DFT results

| crystal | symmetry | method | distance to the next valence band [eV] |
|---|---|---|---|
| Fr₂TlScBr₆ | Fm3̄m | r2SCAN+rVV10 | 0.65 |
| SrSO3 | P21/m | r²SCAN | 0.03 |
| Tm3GaO6 | Cmc21 | r²SCAN | 0.08 |
| K₂SrCuCl₅ | Cmc2₁ | r2SCAN+rVV10 | 0.00 |
| antifluorite sodium selenide | - | r2SCAN+rVV10 | 0.00 |
| HfCl4 | C2/c | r2SCAN+rVV10 | 0.00 |
| C₈H₈Cl₂N₄ | P1̄ | r2SCAN+rVV10 | 0.24 |
| Rb2WS4 | Pnma | r2SCAN+rVV10 | 0.00 |
| SrThF₆ | Fm3̄m | r²SCAN | 0.00 |
| C₈H₁₀FN₃O₅ | P2₁ | r2SCAN+rVV10 | 0.00 |
| K2SnO2 | P212121 | r²SCAN | 0.07 |
| Cs5PTe | P4/mmm | r2SCAN+rVV10 | 0.40 |